DFT results

We ran PET-MAD-S 1.6 (machine-learned potential) on YPdTl [P-62m] and found that its E_f is -0.7 eV per atom.
When PdInSn4 [P4/mmm] is calculated with PBEsol, the E_f is -0.2 eV per atom.
When C8H6S2 [P2_1/c] is calculated with HSE06+D3(BJ), the E_f is 0.0 eV per atom.
When V3IrRh [Cmcm] is calculated with PBEsol, the E_f is -0.3 eV per atom.
We ran PET-OMat-S (machine-learned potential) on Hf4CrC2Te [P-6m2] and found that its E_f is -0.5 eV per atom.
We ran LDA on MgCdIn4Se8 [R3m] (remark: doubtful: it includes the strain energy of another functional's geometry) and found that its E_f is -0.6 eV per atom.
When Ga4BNAs4 [Imm2] is calculated with PET-OMAD-S (machine-learned potential), the E_f is 0.0 eV per atom.
We ran LDA on InGaAl5As7 [R3m] (remark: doubtful: it includes the strain energy of another functional's geometry) and found that its E_f is -0.4 eV per atom.
We ran PBEsol on InGa4P2Bi3 [Imm2] and found that its E_f is 0.0 eV per atom.
We ran SevenNet-0 (machine-learned potential) on UAu2 [Cmcm] (remark: doubtful: it relaxed to a cell whose proportions differ from the given one's by over 8%) and found that its E_f is -0.1 eV per atom.
We ran LDA on La2NiZnO6 [R-3] (remark: doubtful: it includes the strain energy of another functional's geometry) and found that its E_f is -2.6 eV per atom.
When Au2CuIn [P4/mmm] is calculated with PBEsol, the E_f is -0.1 eV per atom.
When ZrWN2 [P-6] is calculated with rev-vdW-DF2, the E_f is -1.2 eV per atom.
When Ca2LuPt7P3 [I-4m2] is calculated with SevenNet-l3i5 (machine-learned potential), the E_f is -1.1 eV per atom.
We ran LDA on Nb2V2Pt [P2/m] (remark: doubtful: it includes the strain energy of another functional's geometry) and found that its E_f is -0.2 eV per atom.
When In5Al3N4As4 [R3m] is calculated with r²SCAN, the E_f is -0.2 eV per atom.
When CsTlMg2Sb2 [P-3m1] is calculated with PBEsol, the E_f is -0.4 eV per atom.
We ran LDA on CoPtNiSi3 [Pmm2] (remark: doubtful: it includes the strain energy of another functional's geometry) and found that its E_f is -0.4 eV per atom.
When K2ZnSnSe4 [I-42m] is calculated with HSE06, the E_f is -1.0 eV per atom.
We ran RPA@r2SCAN on Sr3SiS [Pm-3m] and found that its E_f is -0.9 eV per atom.
When V2MoWS8 [Pmm2] is calculated with LDA (remark: doubtful: it includes the strain energy of another functional's geometry), the E_f is -1.1 eV per atom.
We ran N12 on TlCu3Se2 [C2/m] (remark: doubtful: it includes the strain energy of another functional's geometry) and found that its E_f is -0.2 eV per atom.
We ran rSCAN on KBe2BO3F2 [R32] (initial space group R32) (remark: doubtful: it includes the strain energy of another functional's geometry) and found that its E_f is -3.1 eV per atom.
We ran PBEsol on NaCuMnSe2 [Cm] and found that its E_f is -0.5 eV per atom.
When C8H7SbS2 [P2_1] is calculated with rVV10, the E_f is 0.1 eV per atom.
We ran SevenNet-l3i5 (machine-learned potential) on Ti6CoPd [I4/mmm] (remark: doubtful: it relaxed to a cell whose proportions differ from the given one's by over 8%) and found that its E_f is -0.3 eV per atom.
We ran r²SCAN on HfFeGa2 [Cmcm] and found that its E_f is -0.3 eV per atom.
We ran r2SCAN+D3(BJ) on La2CF2 [R-3m] and found that its E_f is -2.5 eV per atom.
We ran PBEsol on LiRuBi2O6 [R3] (remark: not the ground state) and found that its E_f is -1.3 eV per atom.
We ran AM05 on RhAgRu6 [P2/m] (remark: doubtful: it includes the strain energy of another functional's geometry) and found that its E_f is 0.2 eV per atom.
When MgLi2PbS4 [I-42m] is calculated with PBEsol+D3(BJ), the E_f is -1.0 eV per atom.
We ran r²SCAN on Mn4P2O9 [Pnma] and found that its E_f is -2.2 eV per atom.